DFT results

Calculations on monoclinic Ba3Pb2MgO8(211) surface (#6) with DFT-r2SCAN (remark: may be polar) yield a surface formation energy of 0.61 J m⁻².